Calculated properties

BMe3 adsorbed on bare Ir(111), coverage 0.98 × 10¹⁴ cm⁻², molecular state by rev-vdW-DF2 (remark: at best metastable, as a reacted form is lower in r2SCAN+rVV10) => shortest bond from adsorbate H to surface Ir 1.87 Å